Calculated properties

* BaAu2SiSe4 [I222, No. 23]: hybrid DFT (HSE06) calculated band gap 1.36 eV
* Y3NTe3 [P2_1/c, No. 14]: hybrid DFT (HSE06) calculated band gap 1.79 eV
* Cu4AlSi [P21/m]: DFT (r2SCAN) calculated band gap 0.00 eV
* ZnGaBO4 [R3]: hybrid DFT (HSE06) calculated band gap 5.06 eV
* Mg4P6N12Te [P1, No. 1]: hybrid DFT (HSE06) calculated band gap 4.62 eV
* chalcopyrite magnesium silicon nitride: hybrid DFT (HSE06) calculated band gap 4.74 eV [experiment: MgSiN2 (Pna21): band gap 5.6 eV (X-ray emission and absorption)]
* Hf4SnGe3Te4 [P-42m]: DFT (r2SCAN) calculated band gap 0.00 eV
* CaGe3Se4 [R3, No. 146]: B3LYP calculated band gap 2.41 eV